Calculated properties

Task: estimate the PBEsol on r2SCAN+rVV10 geometries result for a free-standing (100) film of 6 cation layers cut from polar orthorhombic (Pca21) Hf0.5Zr0.5O2 (polar axis c, Hf and Zr in alternate planes, 1×2 cell, bare, doped with 1 Ce for Hf per 51 Å² cell, dopants in the second cation layer at the face with the lower vacuum level before doping) (remark: the same calculation in r2SCAN+rVV10 missed its lab check).
Answer: Ce segregation energy from the middle of the slab, negative values favourable -0.071 eV per Ce

Task: estimate the PBEsol on r2SCAN+rVV10 geometries result for a free-standing (101) film of 6 cation layers cut from tetragonal (P42/nmc) ZrO2 (indexed on a 3.6 × 3.6 × 5.2 Å cell, bare, doped with 1 Ce for Zr per 45 Å² cell, dopants in the second cation layer) (remark: the same calculation in r2SCAN+rVV10 missed its lab check).
Answer: Ce segregation energy from the middle of the slab, negative values favourable -0.047 eV per Ce